formula; symmetry; case; theory; remark; result
a-InGaZnO₄; -; "O atom (bonded to 1 In, 1 Ga and 1 Zn; 3.64 Å from the defect) at interstitial H (charge +1; as a hydroxyl; nearest metals Zn at 2.3 Å, Ga at 2.5 Å, Zn at 2.6 Å, Ga at 2.7 Å and Zn at 3.4 Å)"; HSE06 on r2SCAN geometries; "such values missed their lab check; a learned potential made the glass"; quadrupole coupling C_Q of ¹⁷O 2.94 MHz
α-cristobalite SiO2(101) with 4.9 single silanols per nm²; -; etch step (*O)3SiF + H2O(g) + H2O(g) → (*O)2SiF(OH) + *OH + H2O(g) (H2O breaking the Si-O back bond, with a second H2O as the proton's relay), 1.63 nm² cell; rev-vdW-DF2//r2SCAN+rVV10; "r2SCAN+rVV10 missed its lab check on barriers; a better way to the gas may need less"; overall barrier (largest rise from any state to a later one, desorption included) 1.51 eV
ordered Hf₀.₅Zr₀.₅O₂; No. 7; carbon-hydrogen pair (C_O–Hᵢ), polar orthorhombic phase, Hf and Zr in alternate (001) planes, charge +3, at a 3-fold site of O, C1 symmetry, local vibrational mode: the 2nd highest of 5, a bend or wag of H across its bond to C; RPBE at r2SCAN's lattice; the structure may be metastable in r2SCAN; harmonic wavenumber 1321 cm-1
Si(110)/SiO₂/HfO₂ stack; -; model's 6 O atoms bonded to two Hf in the amorphous HfO2 in a stack; PBEsol on HSE06 geometries; "atoms' shifts narrowly missed their lab check; one small model of the interface; includes this model's interface dipole"; "mean initial-state O 1s binding-energy shift (relative to the mean line inside the amorphous SiO2 on the channel's upper face) -0.93 eV; lowest initial-state O 1s binding-energy shift (relative to the mean line inside the amorphous SiO2 on the channel's upper face) -1.41 eV; highest initial-state O 1s binding-energy shift (relative to the mean line inside the amorphous SiO2 on the channel's upper face) -0.73 eV"
o-hafnium(IV) oxide; No. 29; vacancy on the hafnium sublattice, charge -1, spin 1/2, about C1 symmetry, nucleus: O with 1 O at 1.32 Å and 2 Hf at 2.26 to 2.39 Å, 1.32 Å from the atom with the most spin; HSE06 hybrid DFT; "the state is in doubt; the electron may be partly the host's own"; "principal ¹⁷O hyperfine value (smallest in size) 18.1 MHz; principal ¹⁷O hyperfine value (middle in size) 22.7 MHz; principal ¹⁷O hyperfine value (largest in size) -156 MHz; core-polarization part of the isotropic ¹⁷O hyperfine coupling 46.9 MHz"
the reaction SiN* → N* + Si* on Ru(0001); -; -; r2SCAN+rVV10//rev-vdW-DF2; the same calculation in rev-vdW-DF2 missed its lab check; activation barrier from the adsorbed reactant 0.36 eV
nickel monoaluminide; No. 221; vacancy on the nickel sublattice; GGA-PBEsol; the same calculation in r2SCAN missed its lab check on diffusion in compounds; "migration barrier 2.67 eV; activation energy of diffusion, formation plus migration (stoichiometric crystal at 300 °C) 3.34 eV"
(0001) surface of β-Si₃N₄ with NH₂ and NH coverages of 6.0 and 6.0 nm⁻²; -; intact adsorbed AlMe3, areal coverage of 0.67 per square nanometer; r2SCAN on r2SCAN+rVV10 geometries; -; shift of the vacuum level by the adsorbate (relative to the adsorbate-free surface) 1.02 eV